First-principles data

Mg5ZnGa6 [Immm], (001) surface, 12.7 Å film; r²SCAN; specific surface energy: 0.70 J/m²
(10-10)-oriented MnSrCs<sub>2</sub>Br<sub>6</sub> surface [P-3m1], 13.3 Å thick; PBEsol; specific surface energy: 0.07 J/m²
(100)-oriented ScSr<sub>2</sub>O<sub>3</sub>F surface [P4/nmm], 6.0 Å thick; PBEsol; specific surface energy: 0.87 J/m²
Zr4N5 [I4/m], (100) surface, 3.6 Å film; PBEsol; specific surface energy: 1.65 J/m²
(110)-oriented AlWNbTi surface [P4mm], 6.9 Å thick; r²SCAN; specific surface energy: 2.42 J/m²
(110)-oriented PdPt<sub>2</sub> surface [I4/mmm], 9.8 Å thick; r²SCAN; specific surface energy: 1.95 J/m²
(001)-oriented ZnCaO<sub>2</sub> surface [Pnma], 16.0 Å thick; HISS (remark: doubtful: it includes the strain energy of another functional's geometry); specific surface energy: 1.23 J/m²
Nb2CN [P3m1], (11-20) surface, 6.2 Å film; PBEsol; specific surface energy: 2.83 J/m²
(11-20)-oriented Cu<sub>3</sub>Ag<sub>2</sub>Co surface [P-3m1], 8.0 Å thick; PBEsol; specific surface energy: 1.42 J/m²
(110)-oriented NiCoZrHf surface [Amm2], 5.0 Å thick; vdW-DF2 (remark: doubtful: it includes the strain energy of another functional's geometry); specific surface energy: 1.57 J/m²
(001)-oriented epsilon-InAu<sub>3</sub> surface, 10.3 Å thick; optB88-vdW (remark: doubtful: it includes the strain energy of another functional's geometry); specific surface energy: 0.72 J/m²
GdCuCd [P-62m], (10-10) surface, 19.2 Å film; r²SCAN; specific surface energy: 1.34 J/m²
Na2CN2 [C2/m], (100) surface, 11.8 Å film; r2SCAN+D3(BJ); specific surface energy: 0.84 J/m²
(010)-oriented CrSrBaO<sub>4</sub> surface [P2<sub>1</sub>/m], 11.5 Å thick; SevenNet-l3i5 (machine-learned potential); specific surface energy: 0.41 J/m²
(010)-oriented Cu<sub>5</sub>AuPt<sub>6</sub> surface [Immm], 10.9 Å thick; r²SCAN; specific surface energy: 2.05 J/m²
(100)-oriented CuPt<sub>4</sub> surface [I4/m], 9.1 Å thick; r2SCAN+rVV10; specific surface energy: 2.80 J/m²